[DFT-r2SCAN] Ta3Mo5(100) in No. 139, thickness t = 6.7 Å: ⟨d_NN⟩ = 2.715 Å, distance between the top and bottom atomic planes of the slab = 4.443 Å, shortest nearest-neighbor distance = 2.652 Å